Calculated properties

With r2SCAN+rVV10, we obtain for YSi(001) with a Bi3Se4(0001) overlayer, fit 2 a work per unit area to separate the interface into two free surfaces of 1.40 J/m^2, a shortest film–substrate distance of 2.33 Å and a junction contact potential of 1.37 eV. With r2SCAN+rVV10, we obtain for P-3m1 Sb2Te(0001) on R-3m KLaO2(10-14), fit 2 (remark: this method failed a lab check: work of separation) a work per unit area to separate the interface into two free surfaces of 0.337 J/m^2. Experimentally, Ta on Ta2O5 has a Schottky barrier for electrons of 1.5 eV (passive film grown on the metal, in electrolyte, internal photoemission). With r2SCAN+rVV10 with HSE06 band edges, we obtain for the Ta(110)/Ta2O5(110) (B-type pentoxide type) interface an electron barrier height of 0.669 eV. Calculations on the Sb(0001)/B2O3(01−11) (trigonal boria type) interface with r2SCAN+rVV10 yield an interface distance d_int of 3.11 Å.